DFT results

| crystal | system | method | remark | result |
|---|---|---|---|---|
| clean RuAl(110) surface | O atom (bonded to Al and 2 Ru of the surface) of reacted N2O (split into N2 (on Ru) and O (on Al and Ru)), adsorption density 1.00 nm⁻² | r2SCAN+rVV10 | other products may be lower | bond length O-Al (to the surface) 1.79 Å; shortest bond length O-Ru (to the surface) 2.01 Å; longest bond length O-Ru (to the surface) 2.02 Å; height above the adsorbate-free surface's top heavy atom 1.1 Å |
| amorphous Al2O3 with 7.2 F per nm² | surface O atom (bonded to Al, and to Ti of the adsorbate; 0.4 Å above the adsorbate-free surface's top heavy atom) beside intact adsorbed TiCl4, coverage 0.90 per nm² | r2SCAN+rVV10 | one small patch, and a learned potential made the glass; the surface is metastable, as it has a lower form; partly dissociated, with a bond stretched by over 18%; a bond of the surface opens | bond length O-Al 1.72 Å; bond length O-Ti (to the adsorbate) 1.73 Å |
| bare NiAl(110) | O atom (bonded to 2 Al and Ni of the surface) of reacted CO2 (split into O (on Al and Ni) and CO (on Ni)), coverage 1.08 per nm² | r2SCAN+rVV10 | other products may be lower | bond length O-Al (to the surface) 1.80 Å; bond length O-Ni (to the surface) 1.96 Å; height above the adsorbate-free surface's top heavy atom 1.0 Å |
| α-cristobalite SiO2(101) with 4.9 single silanols per nm² | O atom (in C6H19AlHfN3O2; bonded to Al and Hf) of the adsorbed product of the step Al-O-H* + Hf(NMe2)4 → Al-O-Hf(NMe2)3* + HNMe2 (earlier: AlMe3 monomer binds at O-H and loses Me as CH4, then H2O replaces the grafted group's Me with OH, releasing CH4 (twice)), coverage 0.61 per nm² | r2SCAN+rVV10 | the product may have lower forms | bond length O-Al 1.71 Å; bond length O-Hf 1.91 Å; height above the adsorbate-free surface's top heavy atom 2.0 Å |